First-principles data

crystal  symmetry  system  method  remark  ¹⁷⁷Hf isotropic hyperfine parameter a_iso [MHz]  dipolar ¹⁷⁷Hf hyperfine coupling constant T (A∥ = a_iso + 2T) [MHz]
o-hafnium dioxide  Pca2_1, no. 29  magnesium atom occupying a hafnium lattice site (Mg_Hf), charge -1, spin 1/2, about C1 symmetry, nucleus: Hf with 7 O at 2.02 to 2.24 Å, 2.24 Å from the atom with the most spin  DD-PBE0 on HSE06 geometries  this charge is never the stable one; the electron may be partly the host's own; the isotropic part lacks core polarization  -15.6  0.31